Q: What does r²SCAN give for a defect pair of interstitial H and a Ta dopant on a Hf site in hafnium zirconate [Pc, No. 7] (polar orthorhombic phase, Hf and Zr in alternate (001) planes, charge 0, C1 symmetry, local vibrational mode: the 2nd highest of 3)?
A: The isotope shift of the harmonic wavenumber (D in place of the defect's H) is -338.2 cm-1 and the harmonic H/D wavenumber ratio (D in place of the defect's H) is 1.364.

Q: What does r²SCAN give for the Mg–vacancy pair moving on the Zn sublattice in zinc monoxide (path: the lowest for long-range travel within one plane, charge -2) (remark: not checked against measurements)?
A: The migration barrier is 1.01 eV.

Task: estimate the r2SCAN+rVV10 result for the reaction Hf(NMe2)4 → HfC8H24N4(H2)* (in which the surface's O-H bond parts, with what it took from the surface in brackets; Hf(NMe2)4 = tetrakis(dimethylamido)hafnium) at a full inhibitor layer of acetic acid (bound by AcOH + OH* → C2H3O2* + H2O; 3.4 per nm²), less one molecule per cell, on amorphous WO3 with 4.1 OH per nm² (a model of tungsten's native oxide) (1.46 nm² cell) (remark: one patch of a glass that a learned potential made).
Answer: Bader charge of the reacting O atom at the transition state -1.14 e

Task: estimate the HSE06 result for tetragonal (P42/nmc) Hf0.5Zr0.5O2 co-doped with La on 3.12% and Sc on 3.12% of the cation sites, with compensating vacancies on 1.56% of the O sites (fully relaxed, single Hf15Zr15LaScO63 SQS) (remark: not checked against measurements; the tetragonal cell is distorted, and is tetragonal only on average).
Answer: mean optical permittivity 4.51

Task: estimate the HSE06 + Boltzmann transport with a constant mean free path result for Ag3BO3 [R32] (r2SCAN structure) (remark: the same calculation in r2SCAN missed its lab check; its Fermi surface is small, so slight doping could change this greatly; the lattice has imaginary phonons at 295 K in one or more functionals).
Answer: apparent carrier density from the size of the mean Hall coefficient at 295 K 0.00499 ×10²² cm⁻³ and Hall mobility at 295 K per nm of mean free path 10.3 cm²/(V s)

Task: estimate the HSE06 result for a Ta dopant on a Hf site in monoclinic hafnium(IV) oxide [P21/c, No. 14] (charge 0, spin 1/2, about C1 symmetry, nucleus: O with 2 Hf at 2.04 to 2.14 Å and 1 Ta at 2.05 Å, 2.05 Å from the atom with the most spin).
Answer: principal ¹⁷O hyperfine value (smallest in size) -2.82 MHz, principal ¹⁷O hyperfine value (middle in size) 7.02 MHz, principal ¹⁷O hyperfine value (largest in size) 7.40 MHz and core-polarization part of the isotropic ¹⁷O hyperfine coupling 0.84 MHz

Q: What does r²SCAN give for a Ga atom (bonded to 5 O; to 4 O without the defect; 3.83 Å from the defect) at an O vacancy (charge +2; the missing O was bonded to 2 Ga and 1 Zn; nearest metals Zn at 1.8 Å, Ga at 2.2 Å, Ga at 2.3 Å, Zn at 2.9 Å and Zn at 3.4 Å) in amorphous InGaZnO4 (remark: not checked against measurements; a learned potential made the glass; without the cell's charged background, about 0.2 eV higher per unit of positive charge; with the core hole its sign may differ)?
A: The initial-state Ga 1s binding-energy shift (relative to its element's mean in the defect-free film) is -0.10 eV and the initial-state Ga 1s binding-energy shift (relative to the same atom without the defect) is -0.13 eV.

Task: estimate the PBE0-D3(BJ)//ωB97X-D3(BJ) result for gaseous Cr(OH)2⁻ (sextet, anion of: dihydroxochromium).
Answer: electronic energy of the quartet relative to the sextet 0.43 eV

Q: What does DD-PBE0 give for interstitial O in amorphous In-Ga oxide (In:Ga = 1:1) (at a site where it rests at charge 0 as a peroxide ion, with O bonded to Ga at 1.97 Å, In at 2.23 Å, In at 2.53 Å, and O bonded to Ga at 1.85 Å, In at 2.34 Å) (remark: a learned potential made the glass; not checked against measurements, and a related check on crystals missed; one site in one model)?
A: The transition level below conduction band (0/-2) is 1.46 eV and the transition level above valence band (0/-2) is 2.06 eV.

Task: estimate the r2SCAN+rVV10 result for Gd-substituted GaN in the layered hexagonal phase, kept flat, with Gd at 16.7% cation-site occupancy (pinned to the wurtzite polymorph's (0001) surface mesh, biaxial in-plane strain of +3%, cation disorder from a single Ga40Gd8N48 SQS).
Answer: mean Bader charge of Ga 1.66 e, mean Bader charge of Gd 1.91 e and mean Bader charge of N -1.70 e

Q: What does transition-state theory on r2SCAN+rVV10 (no better than guessing on published processes) give for the initial uptake of MoCl5 after the inhibitor aniline (100 Pa; a layer with a one-molecule gap in each cell wherever it stays) on clean Mo(110) vs. SiOCH modelled as methylated a-SiO2 with 2.8 Si-CH3/nm² and 1.4 OH/nm² (partial pressure of the precursor: 10 Pa) (remark: this method missed its lab check on sticking probabilities; first steps on ideal surfaces, not a film's selectivity; one patch of a glass that a learned potential made; the slab may have a lower form; this approach missed its lab check on selectivity; uptake on Mo(110) may be too high; uptake on SiOCH is rough)?
A: The log10 of the uptake rate on Mo(110) over that on SiOCH (250 °C) is 3.3, the log10 of the uptake rate on Mo(110) over that on SiOCH (400 °C) is 3.7 and the log10 of the uptake rate on Mo(110) over that on SiOCH (550 °C) is 3.9.

Task: estimate the transition-state theory on r2SCAN+rVV10 result for RuO4 adsorbed on a full inhibitor layer of pivalic acid (bound by tBuCOOH + NH2* → C5H9O2* + NH3; 3.4 per nm²), less one molecule per cell, on amorphous Si3N4 with 4.3×10¹⁴ cm⁻² NH2 and 4.3×10¹⁴ cm⁻² NH (1.16 nm² supercell, gas pressure 10 Pa) (remark: not checked against measurements; one patch of a glass that a learned potential made; the slab has a lower form; with estimated vibrations).
Answer: log10 of the equilibrium fractional coverage by the intact molecule, ignoring reactions (250 °C) -5.0